Simulation summary

PtHfSi in P-62m; PBEsol (remark: without LO-TO splitting); highest-frequency Γ mode without LO–TO splitting: 382 1/cm